Calculated properties

Within AM05, InCuTi in No. 194 is found to have a heat of formation of -0.13 eV/atom.

HgZnCd2Te4 in No. 6 was studied in r2SCAN, where its heat of formation equals -0.46 eV/atom.